Calculated properties

Nb3AsN in Cmcm; r²SCAN; DOS(E_F): 0.50 per eV per atom
ScCu6Au6 in Immm; r²SCAN; DOS(E_F): 0.36 per eV per atom
Hf2NiAl8 in P4/mmm; r²SCAN; DOS(E_F): 0.37 per eV per atom
MgPt2Zn2 in P4/mbm; r²SCAN; DOS(E_F): 0.22 per eV per atom
Y6Ni2Au in Immm; r²SCAN; DOS(E_F): 0.99 per eV per atom
FrCuAm2S4 in Cmcm; r²SCAN+rVV10; DOS(E_F): 0.63 per eV per atom
Y3Rh2Sn7 in Cmmm; r²SCAN; DOS(E_F): 0.47 per eV per atom
Ca2Rh5GaGe2 in P4/mbm; r²SCAN; DOS(E_F): 0.34 per eV per atom
YMg2Ru in Cmcm; r²SCAN; DOS(E_F): 0.59 per eV per atom
Sc2MgAg6 in C2/m; r²SCAN; DOS(E_F): 0.49 per eV per atom
TaNb6Rh2 in C2/m; r²SCAN; DOS(E_F): 0.72 per eV per atom
Ni7CuZn4 in P-1; r²SCAN; DOS(E_F): 0.72 per eV per atom
Hf3Mn2Fe7 in R-3m; r²SCAN; DOS(E_F): 0.68 per eV per atom
Ti5Nb5Sb6 in Amm2; r²SCAN; DOS(E_F): 0.57 per eV per atom
CaMg3In2 in C2/m; r²SCAN; DOS(E_F): 0.36 per eV per atom
YCo4Sn12 in Im-3; r²SCAN; DOS(E_F): 0.53 per eV per atom
ScSi in Pnma; r²SCAN; DOS(E_F): 0.45 per eV per atom
Au3InGaSn in P21/m; r²SCAN; DOS(E_F): 0.30 per eV per atom
V5W2Ir in I4/mmm; r²SCAN; DOS(E_F): 0.41 per eV per atom
Ba2CuO4 in I4/mmm; r²SCAN; DOS(E_F): 0.34 per eV per atom
Sc3P in Cmcm; r²SCAN; DOS(E_F): 0.74 per eV per atom
Y3Pd2AgIn3 in P-62m; r²SCAN; DOS(E_F): 0.51 per eV per atom
Mg4NiPt2 in R-3m; r²SCAN; DOS(E_F): 0.37 per eV per atom
Ag2Nb3TeSe6 in Amm2; r²SCAN; DOS(E_F): 0.36 per eV per atom